Computed values

Calculations on a Bi-on-Zn substitution in ZnO (charge +2, spin 1/2, about C3v symmetry, nucleus: Zn with 4 O at 1.93 to 2.08 Å, 2.08 Å from the atom with the most spin, mean of 3 alike) with PBEsol on HSE06 geometries (remark: another electronic state than HSE06's; not a gapped ground state in this method) yield a quadrupole coupling eQVzz/h of ⁶⁷Zn of 21.6 MHz and a net spin on the atom (in its Voronoi cell) of 0.003 electrons.